r²SCAN run on midpoint of the 1/6[11-2](111) slip path in a random fcc Au0.917In0.083 alloy, no segregation (remark: rough) finished: dilatation normal to the fault = 0.09 Å
r²SCAN run on AlSb (F-43m), (111) coherent twin boundary, rotation-type twin, free-carrier density 2×10²⁰ e⁻/cm³ finished: dilatation normal to the fault plane = 0.011 Å
r²SCAN run on SiC (F-43m), (111) ISF, ε∥ = −2% (biaxial, in-plane, tension positive) finished: dilatation normal to the fault plane = 0.016 Å, potential energy offset for electrons across the fault, cation-face side minus anion-face side = 0.213 eV
r²SCAN run on the intrinsic stacking fault on (111) in a random zinc-blende Ga0.25In0.75As alloy, without segregation finished: dilatation normal to the fault = 0.023 Å
r²SCAN run on Re (P6_3/mmc), (0001) ESF (remark: rough) finished: dilatation normal to the fault plane = 0.02 Å
r²SCAN run on Ge (Fd-3m), coherent twin boundary on (111) finished: dilatation normal to the fault plane = 0.01 Å
r²SCAN run on ZnS (F-43m), three-layer twin on (111), for the pair of bounding faces finished: dilatation normal to the fault plane = 0.018 Å, potential energy offset for electrons across the fault, cation-face side minus anion-face side = 0.021 eV
r²SCAN run on BN (P6_3mc), I3 (T2) fault on the (0001) plane finished: dilatation normal to the fault plane = -0.039 Å, potential energy offset for electrons across the fault, cation-face side minus anion-face side = -0.087 eV
r²SCAN run on GaP (F-43m), coherent twin boundary on (111), a rotation twin, under 3% tensile strain along the plane's normal, counting the work against that constant stress finished: dilatation normal to the fault plane = 0.011 Å, potential energy offset for electrons across the fault, cation-face side minus anion-face side = -0.003 eV
r²SCAN run on AlAs (F-43m), (111) coherent twin boundary, rotational twin, out-of-plane strain of −3%, with the work done against the resulting stress, held constant, included finished: dilatation normal to the fault plane = 0.014 Å, potential energy offset for electrons across the fault, cation-face side minus anion-face side = 0.036 eV
r²SCAN run on Hf (P6_3/mmc), (0001) ESF (remark: rough) finished: dilatation normal to the fault plane = 0.15 Å
r²SCAN run on PbSe (Fm-3m), (111) CTB centred on a cation layer finished: dilatation normal to the fault plane = 0.155 Å
r²SCAN run on Cu (Fm-3m), (111) ESF (remark: rough) finished: dilatation normal to the fault plane = 0.01 Å
r²SCAN run on AlN (F-43m), (110) APB, laterally displaced from the ideal structure finished: dilatation normal to the fault plane = 0.145 Å
r²SCAN run on CdSe (F-43m), inclusion of four hexagonally stacked layers on (111), both faces together finished: dilatation normal to the fault plane = 0.004 Å, potential energy offset for electrons across the fault, cation-face side minus anion-face side = 0.107 eV